(11-20)-oriented Ni<sub>2</sub>AuSn<sub>4</sub> surface (#166), film 6.3 angstroms in thickness by DFT (r2SCAN) => mean distance to the nearest neighbour 2.574 Å, distance between the film's outermost nuclei 4.703 Å, shortest distance between two atoms 2.519 Å
MgIn2Ga (I-4m2), (110) surface, 6.6 Å film by DFT (r2SCAN) => mean distance to the nearest neighbour 2.981 Å, distance between the film's outermost nuclei 5.249 Å, shortest distance between two atoms 2.871 Å
(11-20)-oriented BaSrBiAt surface (#160), film 5.0 angstroms in thickness by hybrid DFT (HSE06) => mean distance to the nearest neighbour 3.298 Å, distance between the film's outermost nuclei 2.660 Å, shortest distance between two atoms 3.226 Å
(001)-oriented Pt<sub>2</sub>NiCu<sub>3</sub> surface (#141), film 5.5 angstroms in thickness by DFT (r2SCAN) => mean distance to the nearest neighbour 2.549 Å, distance between the film's outermost nuclei 3.502 Å, shortest distance between two atoms 2.548 Å
(11-20)-oriented MgBeSe<sub>2</sub> surface (#156), film 11.6 angstroms in thickness by DFT (r2SCAN) => mean distance to the nearest neighbour 2.291 Å, distance between the film's outermost nuclei 10.51 Å, shortest distance between two atoms 2.154 Å
(10-11)-oriented Sc<sub>2</sub>Hf<sub>3</sub>N<sub>4</sub> surface (#164), film 8.1 angstroms in thickness by DFT (r2SCAN) => mean distance to the nearest neighbour 2.147 Å, distance between the film's outermost nuclei 7.449 Å, shortest distance between two atoms 1.996 Å
ZrNbSe<sub>4</sub> (#10), ultrathin sheet, layer count 1 by r2SCAN+D3(BJ) => mean distance to the nearest neighbour 2.628 Å, height between the outermost atoms 3.245 Å, lattice constant a 3.631 Å, lattice constant b 6.312 Å
(100)-oriented Cu<sub>4</sub>As surface (#87), film 8.7 angstroms in thickness by DFT (PBEsol) => mean distance to the nearest neighbour 2.473 Å, distance between the film's outermost nuclei 7.523 Å, shortest distance between two atoms 2.420 Å
(001)-oriented Ti<sub>2</sub>Au surface (#139), film 16.7 angstroms in thickness by DFT (r2SCAN) => mean distance to the nearest neighbour 2.821 Å, distance between the film's outermost nuclei 14.87 Å, shortest distance between two atoms 2.809 Å
TaMoS<sub>2</sub>Te<sub>2</sub> (#6), ultrathin sheet, 2L by r2SCAN+rVV10 => mean distance to the nearest neighbour 2.528 Å, height between the outermost atoms 10.60 Å, mean spacing of the layers 7.066 Å
(100)-oriented Rh<sub>4</sub>Ni<sub>3</sub>Ge surface (#139), film 5.7 angstroms in thickness by DFT (PBEsol) => mean distance to the nearest neighbour 2.481 Å, distance between the film's outermost nuclei 4.237 Å, shortest distance between two atoms 2.431 Å
CrPd<sub>2</sub>O<sub>6</sub> (#12), ultrathin sheet, layer count 1 by r2SCAN+rVV10 => mean distance to the nearest neighbour 1.957 Å, height between the outermost atoms 1.990 Å, lattice constant a 2.969 Å, lattice constant b 15.57 Å
(010)-oriented ordered Ba<sub>1.5</sub>Sr<sub>1.5</sub>Mg surface (#71), film 8.9 angstroms in thickness by DFT (r2SCAN) => mean distance to the nearest neighbour 3.807 Å, distance between the film's outermost nuclei 6.311 Å, shortest distance between two atoms 3.565 Å
ErNi2Ge2 (I4/mmm, tetragonal), (100) slab, 4.0 Å slab by DFT (PBEsol) => mean distance to the nearest neighbour 2.383 Å, distance between the film's outermost nuclei 2.631 Å, shortest distance between two atoms 2.305 Å
(001)-oriented PtCu<sub>4</sub> surface (#87), film 3.7 angstroms in thickness by DFT (r2SCAN) => mean distance to the nearest neighbour 2.505 Å, distance between the film's outermost nuclei 1.743 Å, shortest distance between two atoms 2.496 Å
HfZr<sub>2</sub>S<sub>3</sub>Se<sub>3</sub> (#8), ultrathin sheet, 2L by r2SCAN+D3(BJ) => mean distance to the nearest neighbour 2.590 Å, height between the outermost atoms 9.067 Å, mean spacing of the layers 6.052 Å
(110)-oriented Co<sub>4</sub>Pt<sub>5</sub>Ni surface (#123), film 3.8 angstroms in thickness by DFT (r2SCAN) => mean distance to the nearest neighbour 2.557 Å, distance between the film's outermost nuclei 1.885 Å, shortest distance between two atoms 2.511 Å
(0001)-oriented Pd<sub>3</sub>In surface (#194), film 9.1 angstroms in thickness by DFT (r2SCAN) => mean distance to the nearest neighbour 2.786 Å, distance between the film's outermost nuclei 6.872 Å, shortest distance between two atoms 2.779 Å
(10-11)-oriented Mg<sub>4</sub>YCu<sub>2</sub> surface (#166), film 8.1 angstroms in thickness by DFT (r2SCAN) => mean distance to the nearest neighbour 2.688 Å, distance between the film's outermost nuclei 7.410 Å, shortest distance between two atoms 2.601 Å
(110)-oriented Heusler VNi<sub>2</sub>Ga surface, film 6.1 angstroms in thickness by DFT (r2SCAN) => mean distance to the nearest neighbour 2.421 Å, distance between the film's outermost nuclei 4.175 Å, shortest distance between two atoms 2.383 Å
RbKS (Pnma), (100) surface, 12.2 Å film by hybrid DFT (HSE06) => mean distance to the nearest neighbour 3.207 Å, distance between the film's outermost nuclei 11.39 Å, shortest distance between two atoms 3.062 Å
LaVO4 (I41/a), (001) surface, 5.9 Å film by hybrid DFT (HSE06) => mean distance to the nearest neighbour 1.813 Å, distance between the film's outermost nuclei 4.700 Å, shortest distance between two atoms 1.664 Å
NiPSe<sub>3</sub> (#148), ultrathin sheet, layer count 1 by HSE06+D3 (remark: not the ground state) => mean distance to the nearest neighbour 2.266 Å, height between the outermost atoms 3.236 Å, lattice constant a 6.150 Å
(110)-oriented IrCuO<sub>4</sub> surface (#109), film 4.4 angstroms in thickness by DFT (r2SCAN) => mean distance to the nearest neighbour 1.880 Å, distance between the film's outermost nuclei 4.120 Å, shortest distance between two atoms 1.842 Å
(11-20)-oriented ordered Sn<sub>0.2</sub>Ge<sub>0.8</sub>S<sub>0.4</sub>Te<sub>0.6</sub> surface (#160), film 4.1 angstroms in thickness by DFT (r2SCAN) => mean distance to the nearest neighbour 2.576 Å, distance between the film's outermost nuclei 2.066 Å, shortest distance between two atoms 2.388 Å
Ta2Nb9 (C2/m), (001) surface, 12.4 Å film by DFT (r2SCAN) => mean distance to the nearest neighbour 2.726 Å, distance between the film's outermost nuclei 11.22 Å, shortest distance between two atoms 2.587 Å
(001)-oriented scheelite ScVO<sub>4</sub> surface, film 5.3 angstroms in thickness by hybrid DFT (HSE06) => mean distance to the nearest neighbour 1.759 Å, distance between the film's outermost nuclei 4.434 Å, shortest distance between two atoms 1.668 Å
Zr2BN (Cmcm), (001) surface, 12.7 Å film by DFT (r2SCAN) => mean distance to the nearest neighbour 2.096 Å, distance between the film's outermost nuclei 11.37 Å, shortest distance between two atoms 1.747 Å
Co4Cu3 (R-3m), (11-20) surface, 6.2 Å film by DFT (r2SCAN) => mean distance to the nearest neighbour 2.376 Å, distance between the film's outermost nuclei 4.930 Å, shortest distance between two atoms 2.324 Å
(001)-oriented beta-PbO<sub>2</sub> surface, film 3.4 angstroms in thickness by DFT (r2SCAN) => mean distance to the nearest neighbour 2.081 Å, distance between the film's outermost nuclei 2.205 Å, shortest distance between two atoms 2.081 Å
(101)-oriented EuFe<sub>2</sub>P<sub>2</sub> surface (#139), film 3.5 angstroms in thickness by DFT (PBEsol) => mean distance to the nearest neighbour 2.323 Å, distance between the film's outermost nuclei 2.624 Å, shortest distance between two atoms 2.176 Å
LaTaO4 (I41/a), (001) surface, 11.5 Å film by DFT (PBEsol) => mean distance to the nearest neighbour 1.962 Å, distance between the film's outermost nuclei 10.34 Å, shortest distance between two atoms 1.838 Å